DFT results

MgHgSn2As4 [I-4], Ga substituting for Sn (site 1 of 2), 1 in 8; DFT-r2SCAN; a-axis length: 6.076 Å; unit-cell edge length c: 11.97 Å; ⟨d⟩ from the doped site to its 4 NNs: 2.469 Å; ΔV/V (per-atom volumes): -1.515 %
ordered La$_2$S$_{0.5}$Se$_{2.5}$ [Immm], neutral $\mathrm{V_{Se}}$ (site 1 of 2), 30-atom host supercell, chemical potentials taken from the elemental phases; DFT-PBEsol (remark: doubtful); energy of formation: 3.5 eV
Sc$_2$C (discandium carbide) [P$\bar{3}$m1], (10$\bar{1}$0) slab, d$_{slab}$ = 8.5 Å; DFT-r2SCAN (remark: doubtful: the cells may differ in a second way, such as a distortion that only some of them made, so their differences needn't come from the stated change); surface formation energy: 1.6 J/m^2
BaHfSe$_3$ (0 0 1) [Cmcm], d$_{slab}$ = 10.4 Å; optB88-vdW; calculated minimum direct band gap: 1.385 eV
Zr$_2$Co$_2$Sn (1 0 0) [Cmmm], d$_{slab}$ = 7.7 Å; DFT (LDA); calculated VBM–CBM gap: 0.0 eV
ZrIrSb [P$\bar{4}$2m]; HSE12s+SOC; average volume per atom: 21 Å^3/atom
MgCN2 [I-42d], (110) surface, 15.8 Å film; HISS (remark: doubtful: the cells may differ in a second way, such as a distortion that only some of them made, so their differences needn't come from the stated change); valence band maximum below the vacuum level: 7.7 eV
YGa$_6$Al [P4/mmm], neutral $\mathrm{V_{Ga}}$ (site 1 of 2), 64-atom host supercell, chemical potentials taken from the elemental phases; DFT-PBEsol; energy of formation: 0.9 eV
Ta$_2$Co$_3$Al$_3$ [P$\bar{4}$m2], $\mathrm{Fe_{Co}}$ (next to 6 Al, 2 Co and 4 Ta), sublattice concentration 1/12; DFT-PBEsol (remark: doubtful); substitutional energy: 0.1 eV
Sr$_2$LaCoMnO$_7$ [I4mm]; HSEsol; largest on-site spin moment: 2.650 Bohr magnetons
Ba2Bi2S5 [C2/m], (110) surface, 9.7 Å film; DFT-HSE06; valence band maximum below the vacuum level: 4.2 eV
C$_3$NH$_5$Br, $\mathrm{I_{Br}}$ in a sheet, 25% I doping; DFT-HSE06; calculated maximum gap around the Fermi energy: 4.547 eV; calculated HOMO-LUMO gap: 4.547 eV
In$_3$P$_2$As (1 0 0) [C2], d$_{slab}$ = 12.6 Å; DFT-HSE06; electron affinity: 3.9 eV
SrAl, thin film exposing the (11$\bar{2}$0) face, slab thickness of about 9 Å; DFT (LDA); electronic DOS in a window of about ±0.2 eV centered on the Fermi energy: 1.094 states/eV per atom
Mg2Zn3S5 [Imm2], (100) surface, 7.7 Å film; DFT-HSE06; calculated minimum direct band gap: 3.919 eV
Sb$_3$Se$_4$ [R$\bar{3}$m], neutral $\mathrm{V_{Se}}$ (3-fold site), 49 atoms/cell; TM; electronic DOS in a window of about ±0.4 eV centered on the Fermi energy: 0.355 states/eV per atom
CsH$_2$N (0 1 0) [P2$_1$/m], d$_{slab}$ = 10.4 Å; SCAN; electron affinity: 0.9 eV
Ru$_2$IrCo$_4$ (11$\bar{2}$0) [R3m], d$_{slab}$ = 5.2 Å; vdW-DF-C09; magnetic moment per atom: 0.9 μ_B/atom
TaP [I41md], Zr substituting for Ta, 1 in 18; r²SCAN+rVV10+SOC; substitutional energy: -0.5 eV
Nb2W2Mo [Fmm2], (110) surface, 7.8 Å film; r²SCAN+SOC; calculated VBM–CBM gap: 0.0 eV
MgNbPt$_2$ [P4/mmm], neutral $\mathrm{H_{i}}$, 32-atom host supercell, chemical potentials taken from the elemental phases; MACE-MPA-0 (machine-learned potential); energy of formation: 0.1 eV
NaBa2Sr2Ta3O12 [Fmmm]; r²SCAN+rVV10; average volume per atom: 14 Å^3/atom
VSnS$_3$Te [P3m1], neutral $\mathrm{S_{Sn}}$, 24-atom host supercell, chemical potentials taken from the elemental phases; PET-OMat-S (machine-learned potential) (remark: doubtful: it includes the strain energy of another functional's geometry); energy of formation: 2.7 eV
Rh3Ge2 [P-3m1], neutral Rh vacancy (12-fold site), 30-atom cell; DFT-HSE06 (remark: doubtful); electronic DOS in a window of about ±0.4 eV centered on the Fermi energy: 0.242 states/eV per atom
K3NaAu2Bi2 [Pm]; DFT-PBEsol; formation energy per atom: -0.4 eV/atom
CoPTe [Pmn21], (100) surface, 9.0 Å film; DFT-r2SCAN; work function φ: 4.8 eV
ZrPd2Al5, (100) film, about 10 Å thick (on the ordered crystal's own axes), with Ga for the outermost Al; DFT-HSE06; calculated VBM–CBM gap: 0.0 eV
Li$_2$CoCrO$_4$ [P2/m], $\mathrm{Fe_{Co}}$, sublattice concentration 1/8; HSEsol (remark: doubtful: the cell isn't fully relaxed); calculated maximum gap around the Fermi energy: 3.158 eV; calculated HOMO-LUMO gap: 3.158 eV; total magnetization of the cell: 5 Bohr magnetons; largest on-site spin moment: 4.115 Bohr magnetons
chalcopyrite AgAlSe2 [I-42d], Na substituting for Al, 25% Na; LMBJ (remark: doubtful); total magnetization of the cell: 2 Bohr magnetons; largest on-site spin moment: 0.299 Bohr magnetons
Pt5AgZn6 [Cmmm], neutral Pt vacancy (site 1 of 3), 36-atom cell; DFT-r2SCAN; mean outward relaxation of the nearest neighbours around the defect: -0.046 Å; maximum change in position of a host atom: 0.083 Å
Sr$_3$SSe$_2$ (0 1 0) [Immm], d$_{slab}$ = 9.2 Å; GW (G0W0 from r²SCAN); calculated minimum direct band gap: 4.452 eV
InAl2Ga2BP6 [Cm]; MACE-MPA-0 (machine-learned potential); Hill shear modulus: 39.20 GPa; Young's modulus (Voigt–Reuss–Hill average): 101.7 GPa; highest zone-center phonon frequency of the computed cell: 490.4 1/cm; mixing enthalpy with respect to Cm InGa$_4$BP$_6$ and Cm InAl$_4$BP$_6$: 0.124 meV/atom; ν$_{VRH}$: 0.296; H$_V$ (empirical estimate): 5.920 GPa